First-principles data

vdW-DF3-opt1 gives cubic InN (biaxially strained by -4.5% in the (110) plane) a ΔE vs. the undeformed cell of 46.86 meV atom⁻¹ and a mean biaxial stress (tension positive) of -10.38 GPa.
DFT (r2SCAN) predicts that ordered PbMgS1.5Se0.5 (space group R-3m, rhombohedral) has a volume per atom of 23 Å3/atom.
DFT (PBEsol) predicts that Zr4SnC2As (space group P-6m2) has an intrinsic resistivity at 300 K of 21 uOhm cm.
DFT (r2SCAN) predicts that ordered Mg3Ga0.5Al0.5 (space group Amm2, orthorhombic) (remark: doubtful) has an electronic density of states near the Fermi level (within about 0.2 eV) of 0.451 states/eV per atom.
rVV10 gives LaSeCl (space group Pmmn, orthorhombic) an effective mass of electrons of 1.94 m_e.
DFT (PBEsol) predicts that AgHg2AlSe4 (space group I-42m, tetragonal) has a Voigt–Reuss–Hill shear modulus of 16.11 GPa, a Young's modulus E in the Hill approximation of 44.09 GPa, an elastic stiffness constant C11 of 70.44 GPa, an elastic stiffness constant C12 of 50.01 GPa, an elastic stiffness constant C13 of 49.55 GPa and an elastic stiffness constant C33 of 65.34 GPa.
PBEsol0 gives K2NiF4-type Ba2SnO4 (shear strain of +1.5% between the [001] and [100] directions) a calculated Eg (direct) of 5.740 eV, a ΔE vs. the undeformed cell of 0.515 meV atom⁻¹ and a shear stress of 0.693 GPa.
DFT (r2SCAN) gives ZrV2Ru3 (space group P4/mmm, tetragonal) a volume per atom of 15 Å3/atom.
MACE-MPA-0 (machine-learned potential) predicts that AgNi2Co3 (space group P4/mmm, tetragonal) has a bulk modulus of 179 GPa.
hybrid DFT (HSE06) gives YMnRuSi2 (space group I-4m2) an electronic density of states near the Fermi level (within about 0.4 eV) of 0.285 states/eV per atom, a DOS spin polarization near EF of 7.03 %, a largest atomic spin magnetic moment of 3.649 μ_B and an YMn2Si2–YRu2Si2 mixing energy (I4/mmm endmembers as reference) of 3.489 meV atom⁻¹.
r²SCAN+rVV10 gives Sb2Te3 (space group P21/m, monoclinic) (remark: doubtful: the gap is so narrow that the bands may be inverted) an effective mass of electrons of 0.12 m_e.
DFT (r2SCAN) gives InAl4P5 (space group R3m) (+1% biaxial strain in the (0001) plane) a volume per atom of 22 Å3/atom.
MACE-MPA-0 (machine-learned potential) predicts that antiperovskite La3InO (space group Pm-3m, cubic) (under an applied pressure of 1.5 GPa) (remark: without LO-TO splitting) has a highest Γ-point phonon frequency of 256 cm-1.
hybrid DFT (HSE06) predicts that Ge2N2O (space group Cmc21, orthorhombic) (remark: doubtful: two programs disagree under PBEsol) has a formation energy from the elements of -0.6 eV/atom.
DFT (r2SCAN) gives D022 VPt3 (space group I4/mmm, tetragonal) (uniaxial strain ∥ [110]: -0.75%) a calculated bandgap energy of 0.0 eV.
DD-RSH-CAM predicts that AuAsO2 (space group P21/m, monoclinic) (biaxially strained by -0.8% in the (001) plane) has a calculated bandgap energy of 2.8 eV.